Calculated properties

r2SCAN meta-GGA run on amorphous InGaZnO_x (In/Ga/Zn molar ratio 2/1/2), Ga atom (neighbours O at 1.86, 1.87 and 1.87 Å; nearest metal In at 3.04 Å; 1.59 Å from the defect) with the most spin in its sphere at an O vacancy (charge +1; the missing O was bonded to 2 Ga and 1 Zn; nearest metals Ga at 1.6 Å, Zn at 2.2 Å, Ga at 2.7 Å, Zn at 2.9 Å and Ga at 3.4 Å) (remark: a learned potential made the glass; this form is never the stable one in HSE06) finished: s contribution to the local spin moment in the PAW sphere = 0.120 electrons, np↑ − np↓ within the atomic PAW sphere = 0.117 electrons, nd↑ − nd↓ in the atom's PAW sphere = 0.004 electrons
HSE06 hybrid DFT run on vacancy of N in free-standing monolayer h-BN (remark: such sites, shapes and spins missed their lab check) finished: net spin magnetic moment (q = +1) = 0.0 Bohr magnetons, net spin magnetic moment (q = 0) = 1 Bohr magnetons, net spin magnetic moment (q = -1) = 0.0 Bohr magnetons
r2SCAN+rVV10 run on clean Mo(110), surface Mo atom (bonded to H and 10 Mo, and to Si of the adsorbate; level with the adsorbate-free surface's top heavy atom; one of 3 alike) beside the adsorbed product of the step SiH2* → SiH* + H* (earlier: SiH4 dissociates at its bond to H, then the fragment gives H to the face), adsorbed at an areal density of 0.89/nm² (remark: the product may have lower forms) finished: bond distance R(Mo–H) = 1.97 Å, smallest bonded Mo–Mo distance = 2.69 Å, upper end of the Mo–Mo bond-length range = 3.27 Å, Mo–Si(ads) bond length = 2.44 Å
HSE06 hybrid DFT run on wurtzite GaN doped with 45.8% Sc on the cation sites, unstressed, disorder represented by a single Ga26Sc22N48 quasirandom cell (remark: the same calculation in r2SCAN+rVV10 missed its lab check) finished: ion-clamped dielectric constant perpendicular to c = 5.43, out-of-plane optical dielectric constant (parallel to c) = 5.61
HSE06 on r2SCAN geometries run on amorphous oxide of In and Ga in the atomic ratio 2:1, In atom (bonded to 5 O; to 6 O without the defect; 2.71 Å from the defect) at an O vacancy (charge +2; the missing O was bonded to 3 In and 1 Ga; nearest metals In at 2.1 Å, Ga at 2.1 Å, In at 2.4 Å, In at 2.7 Å and Ga at 3.1 Å) (remark: such values missed their lab check, which had only other elements; a learned potential made the glass) finished: ¹¹⁵In quadrupolar coupling constant C_Q = 263 MHz
ωB97M-V/C-PCM//B3LYP-D4 run on HCl-induced Ge–N bond rupture in the oxidized germanium nitride surface model Ge(OH)3-NHGe(OH)3 under aqueous conditions, 3 additional explicit water molecules, 1 M preassociated etchant, associative pathway (remark: this method missed its lab check) finished: ΔGRC relative to isolated reactants (T = 25 °C) = 0.7 kJ mol⁻¹, relative Gibbs energy of TS1 (Ge-Cl formation, 25 °C, separated reactants taken as zero) = 3.2 kJ mol⁻¹, ΔG(separated reactants → intermediate adduct) at 25 °C = -22.7 kJ mol⁻¹, free energy of the second transition state (Ge–N bond breaking) relative to the isolated reactants at 25 °C = 2.9 kJ mol⁻¹, relative free energy of the product complex (PC) at 25 °C, with the sum of the isolated reactants set to zero = -12.4 kJ mol⁻¹
scalar-relativistic MP2 run on tungsten–bismuth neutral-atom pair in isolation, lowest state found, classical two-body scattering using the repulsive portion of V(R), COM collision energy (remark: not checked against measurements; less sure, as one determinant describes the pair poorly) finished: transport cross section at 100 eV = 6.08 Å², transport cross section at 300 eV = 3.97 Å²
r2SCAN meta-GGA run on an extra Sn atom in amorphous Ta50C25N25, relaxed from the largest voids, mean over sites (remark: not checked against measurements; a learned potential made the glass; the glass settled further at some sites) finished: insertion energy relative to bulk Sn = 2.21 eV
rev-vdW-DF2 run on AlCl on the mixed aluminum/cobalt-terminated CoAl (110) surface (remark: this method missed its lab check) finished: adsorption energy E_ads (negative = bound) = -2.99 eV, formation energy E_f with respect to solid aluminum and gaseous HCl and H2 = -2.61 eV
PBEsol (partly with r2SCAN force constants) + T-matrix and Boltzmann transport run on cubic indium(III) phosphide (F-43m), I-on-P substitution, charge state +2, free-carrier scattering neglected, defect concentration 1 × 10²⁰ cm⁻³ (remark: the same calculation in r2SCAN missed its lab check on dopants that give free carriers) finished: κL (300 K, defect mass perturbation only) = 27.3 W/m-K
LAK on r2SCAN geometries run on a-InGaZnO4, O atom (bonded to 1 In, 2 Ga and 1 Zn; to 1 In and 2 Ga without the defect; 3.56 Å from the defect) at an O vacancy (charge 0; the missing O was bonded to 3 In and 1 Zn; nearest metals In at 1.7 Å, Zn at 1.7 Å, In at 2.3 Å, In at 2.6 Å and Ga at 3.6 Å) (remark: such values missed their lab check; a learned potential made the glass) finished: ¹⁷O quadrupolar coupling constant C_Q = 3.54 MHz
r2SCAN+rVV10 run on AlN(10-10) surface, no adsorbates or surface termination groups, reaction Hf(NMe2)4 → Hf(NMe2)3* + NMe2* (dissociative adsorption), 0.93 nm² supercell (remark: crowded by its periodic images; the saddle covers only a later part of the step) finished: d(Hf–N) at the TS (bond formed) = 2.21 Å, d(N–Al) at the TS (bond formed) = 1.92 Å, TS bond length of the Hf–N bond that is cleaved = 3.67 Å, lower bound on the TS imaginary frequency = 131 cm^-1
r2SCAN with HSE06 band edges run on CuAu-ordered GaAlAs2 (P-4m2), S-on-As substitution, ordered alloy, at the chemical-potential limit that minimizes the defect formation energy, μ_S = -1.84 eV and μ_As = -0.9 eV referenced to the elements (remark: not checked against measurements) finished: defect formation energy ΔHD,q (q = +1, EF = EV) = -0.33 eV, defect formation energy ΔHD,q (q = -1, EF = EV) = 3.48 eV, defect formation energy E^f for a mid-gap Fermi level = 0.59 eV
r2SCAN+rVV10 run on bare Si(100), with buckled dimers (p(2×2)), C atom (bonded to 3 H and N; one of 8 alike) of intact adsorbed Zr(NMe2)4, coverage 0.85 per nm² finished: min. C-H bond distance = 1.09 Å, longest C–H bond length = 1.10 Å, bond distance R(C–N) = 1.45 Å, height relative to the topmost heavy atom of the surface before adsorption = 4.6 Å
CCSD(T)//ωB97X-D3(BJ) run on the gas-phase dissociation HfMe4 → HfMe3 + CH3 (remark: not checked against measurements) finished: bond cleavage energy at 0 K = 3.50 eV
HSE06-D3(BJ)//r2SCAN+rVV10 run on native oxide of Co metal (wurtzite CoO(0001) model, 5.7 bridging OH groups per nm²), reaction Ru(tmm)(CO)3 → Ru(tmm)(CO)2* + CO (Ru(tmm)(CO)3 = tricarbonyl(trimethylenemethane)ruthenium), surface cell area 1.40 nm² (remark: r2SCAN+rVV10 missed its lab check on barriers; a lower path may exist) finished: activation barrier relative to the adsorbed state = 1.85 eV, transition-state energy relative to the separated reactants = 1.18 eV
HSE06 hybrid DFT run on in-layer H interstitial defect in free-standing ML 2H-MoS2 (remark: the same atoms are lower as another defect; such sites, shapes and spins missed their lab check) finished: net spin magnetic moment (q = +1) = 0.0 Bohr magnetons, minimum H–Mo distance for defect charge +1 = 1.84 Å, Bader partial charge on the H atom, cell charge +1 = -0.31 e, net spin magnetic moment (q = 0) = 1 Bohr magnetons, minimum H–Mo distance for defect charge 0 = 1.81 Å, Bader partial charge on the H atom, cell charge 0 = -0.25 e
ωB97M-V/SMD//B3LYP-D4 with no outer waters run on [Ir(NH3)6]³⁺ dissolved in water, singlet with an octahedral ligand arrangement finished: partial charge on Ir from IAO population analysis = 1.13 e, mean charge on an ammine (NH3) ligand from intrinsic atomic orbital analysis = 0.31 e, charge of the most positive hydrogen atom in the intrinsic atomic orbital basis = 0.349 e
LAK ΔSCF on r2SCAN geometries run on amorphous In-Ga-Zn oxide (In:Ga:Zn = 3:1:2), metal with a share of the trapped electrons at an O vacancy (charge 0) (remark: not checked against measurements; a learned potential made the glass; some sites include a lasting rearrangement of the glass) finished: avg. ΔBE(Ga 2p) (5 Ga sites, vs. mean Ga BE of the defect-free film) = -0.32 eV, Ga 2p binding energy minus its mean value in the defect-free film (minimum over 5 Ga sites) = -0.58 eV, maximum ΔEB(Ga 2p) over 5 Ga-occupied sites, referenced to the mean for Ga in the defect-free film = -0.14 eV, 1σ scatter in ΔEB(Ga 2p) over 5 sites where the atom is Ga = 0.21 eV
one-shot HSE06 on r2SCAN+rVV10 orbitals and geometries run on a free-standing (-111) film of 5 cation layers cut from monoclinic (P21/c) Hf0.5Zr0.5O2, Hf and Zr in alternate planes, at +3% biaxial strain, bare (remark: not checked against measurements) finished: surface energy (mean of both faces, relative to the equally strained crystal) = 1.2 J m-2, energy difference ΔE relative to the undeformed monoclinic (P21/c) bulk crystal = 423.2 meV per cation, energy of the equally strained parent crystal relative to the unstrained bulk monoclinic (P21/c) phase = 68.6 meV per cation
LAK on r2SCAN geometries run on amorphous InGaZnO_x (In/Ga/Zn molar ratio 1/2/1), Ga atom (bonded to 4 O at 1.81 to 1.92 Å) (the 2nd highest in coupling of 3 such), quenched sample no. 2, free of defects (remark: such values missed their lab check; a learned potential made the glass) finished: nuclear quadrupole coupling constant C_Q of ⁷¹Ga = 16.8 MHz
r2SCAN meta-GGA run on SrTiO3 (Pm-3m), cubic perovskite structure, in shear on (110) along [001], other stresses relaxed (remark: in r2SCAN the structure is unstable, or nearly so, even before it's strained) finished: deformation energy (21% strain in shear) = 201.2 meV per atom, deformation energy (24.5% strain in shear) = 273.6 meV per atom, deformation energy (28% strain in shear) = 356.9 meV per atom, deformation energy (31.5% strain in shear) = 449.8 meV per atom, deformation energy (35% strain in shear) = 551.6 meV per atom, deformation energy (38.5% strain in shear) = 658.7 meV per atom
r2SCAN-D4//ωB97X-D3(BJ) run on reaction Ru(CO)4(PF3)(g) + e⁻ → Ru(CO)4⁺(g) + PF3(g) + 2e⁻ (remark: not checked against measurements) finished: thermodynamic threshold energy at 0 K = 9.22 eV
DFT-LDA run on La-P co-doped m-Hf0.5Zr0.5O2 (P21/c), 6.25 cat% La and 6.25 cat% P, unstressed, disorder represented by a single Hf14Zr14La2P2O64 quasirandom cell finished: average low-frequency dielectric constant at constant strain = 18.8, smallest principal component of the clamped static dielectric tensor = 16.2, middle principal static relative permittivity at fixed strain = 18.2, largest eigenvalue of the static dielectric tensor at fixed strain = 22.0
optB88-vdW//rev-vdW-DF2 run on Cl atom transfer from adsorbed AlH(CH3)Cl to the Al-terminated Al3Ta(110) surface, leaving AlH(CH3)* (remark: this method puts whole depositions too far uphill) finished: reaction energy E_rxn, non-interacting separate adsorbates = 0.47 eV
DD-PBE0 on r2SCAN+rVV10 geometries run on anatase TiO2:Hf (1 Hf_Ti per 8 f.u.), epitaxial (101) film, 0% in-plane biaxial strain, P-42m symmetry (remark: not checked against measurements) finished: theoretical band gap = 3.6 eV
ωB97M-V/SMD//B3LYP-D4 run on the aqueous cleavage of the Si-N bond of Si(SiH3)(NH2)2-NHSiH3 (a cluster model of silicon-rich nitride) by H3PO4, 3 further explicit waters, etchant at 1 mol/L, associative path (remark: this method missed its lab check) finished: electronic energy of the entrance-channel complex relative to the separated-reactant asymptote = -77.4 kJ mol⁻¹, electronic energy ΔE of the first intermediate (an adduct) with the separated reactants as zero = -145.6 kJ mol⁻¹, electronic energy ΔE of the second TS (transfer of 2 H) measured from the separated reactants = -93.2 kJ mol⁻¹, electronic energy of the adduct intermediate IM2 with respect to the separated reactants = -118.7 kJ mol⁻¹, E(TS3) − E(separated reactants) for the step with 3 H transfers = -72.5 kJ mol⁻¹, IM3 adduct electronic energy (vs. free reactants) = -130.5 kJ mol⁻¹
transition-state theory on optB88-vdW//r2SCAN+rVV10 run on clean Cu(111), reaction [C6H5S]* + Hf(NMe2)4 → NMe2* + [C6H5S]Hf(NMe2)3 (Hf(NMe2)4 = tetrakis(dimethylamido)hafnium) at a full inhibitor layer of benzenethiol (bound by PhSH → C6H5S* + ½ H2; 5.4 per nm²), less one molecule per cell,, 1.48 nm² slab cell, gas phase at 10 Pa (remark: not checked against measurements; a higher saddle may lie on the way; an inhibitor lifts off the surface, over an unknown barrier; from a constrained structure, not a true saddle; with estimated vibrations) finished: log10(r_net / s⁻¹) per site at 150 °C, competing reactions neglected = -20.3, log10(r_net / s⁻¹) per site at 250 °C, competing reactions neglected = -17.5, log10(r_net / s⁻¹) per site at 350 °C, competing reactions neglected = -15.5
a collision-limit estimate on PBE0-D3(BJ) run on the gas-phase reaction ZnH(NHtBu) → ZnH + NHtBu (remark: not checked against measurements) finished: log10 k∞ (s⁻¹), upper bound, 200 °C = -16.5, log10 k∞ (s⁻¹), upper bound, 300 °C = -10.4, log10 k∞ (s⁻¹), upper bound, 400 °C = -6.2
rev-vdW-DF2 run on reaction Mo(N(CH3)2)4* → Mo(N(CH3)2)3* + N(CH3)2* on Si-terminated tetragonal MoSi2(112) precovered with 15.7 Si per nm², supercell area of 1.65 nm² (remark: this method missed its lab check on clean surfaces' barriers; the barrier may be too high, as the path starts above the reactants' lowest state; the search may have missed a lower arrangement of the layer; the layer is metastable) finished: transition-state energy relative to the gas-phase reactant = -2.22 eV
DFT (PBEsol) run on amorphous Mo50Al50 (a-Mo50Al50), rapidly cooled from the liquid state (remark: a learned potential made the glass) finished: density = 6.62 g/cc
ωB97X-D3(BJ) run on the gas-phase ligand exchange Co(CH2CHCH2)(CO)3 + SiH3N(CH3)2 → Co(N(CH3)2)(CO)3 + SiH3CH2CHCH2 finished: transition-state entropy at 298 K and 1 bar (relative to the separated reactants, singlet path) = -210.3 J/(mol K), zero-point contribution to the transition-state enthalpy (relative to the separated reactants, singlet path) = 5.7 kJ/mol